Task: estimate the rev-vdW-DF2 result for the reaction CCHCH2CCCHCHC* + O* → CCHCHCCCH2CC* + OH* on the Ir(211) surface (remark: not checked against measurements).
Answer: reaction energy with each species adsorbed separately 0.43 eV

Q: What does HSE06-D3(BJ)//r2SCAN+rVV10 give for the reaction [C2H3O2]* + MoF6 → F* + [C2H3O2]MoF5 at a full inhibitor layer of acetic acid (bound by AcOH + OH* → C2H3O2* + H2O; 3.4 per nm²), less one molecule per cell, on a-SiO2 with an OH site density of 4.1 sites/nm² (supercell area of 1.45 nm²) (remark: not checked against measurements; one patch of a glass that a learned potential made; the slab has a lower form)?
A: The ΔE_rxn (separated reactants → adsorbed products) is -0.95 eV and the overall reaction energy, separated reactants to separated products is -0.02 eV.

Task: estimate the r2SCAN+rVV10 result for the reaction Y-O + H2O → Y-OH + H-O of one molecule with one Y-O bond in glassy Y2Si2O7 (one site picked for a low TS, d(Y–O) = 2.32 Å, CN(attacked Y) = 8 O, CN(leaving O) = 1 Si + 2 Y, angles to the bond at O = 100°, 163°) (remark: this method missed its lab check on reaction energies; a learned potential made the glass; other bonds change too; the search is unsure in glasses with a metal; the attacked bond doesn't fully break).
Answer: E(product) − E(empty glass) − E(free molecule) -1.49 eV

Q: What does optB88-vdW//r2SCAN+rVV10 give for the reaction HfI4 → HfI3* + I* on bare Ru(0001) (1.01 nm² cell) (remark: not checked against measurements; other bonds change too)?
A: The energy of the adsorbed products relative to the separated reactants, with surface annealing is -4.72 eV.

Task: estimate the r2SCAN+rVV10//rev-vdW-DF2 result for *CH3C(O)N → *CH3CO + *N over Co(0001) (remark: not checked against measurements).
Answer: reaction energy with each species adsorbed separately 0.77 eV

Q: What does r2SCAN+rVV10 give for the reaction [C5H8O2]H* + RuO4 → [C5H8O2]ORuO2(OH)* at a full inhibitor layer of pivalic acid (bound by tBuCOOH → C5H9O2* + ½ H2; 3.9 per nm²) on bare TiN(100) (1.78 nm² cell) (remark: not checked against measurements; the reference layer relaxed to a lower form)?
A: The ΔE_rxn (separated reactants → adsorbed products) is -1.15 eV.

Q: What does r2SCAN+rVV10 give for the etch step *RhBr + *Br → RhBr2(g) (the Rh is an adatom, and takes Br from the terrace) on Rh(111) with 4.0 Br/nm² on the terrace (cell area 0.99 nm²) (remark: not checked against measurements; another form of the site takes a further ligand with no barrier; r2SCAN+rVV10's magnetism here may be an artefact; the open-shell product is less sure)?
A: The reaction energy to the separated products is 4.23 eV.

Task: estimate the RPBE//rev-vdW-DF2 result for the reaction Pt(MeCp)(CH3)2* → Pt(MeCp)(CH3)* + CH3* on Si-terminated PtSi(011) (axes b < a < c) (remark: this method puts whole depositions too far uphill).
Answer: reaction energy with each species adsorbed separately -1.45 eV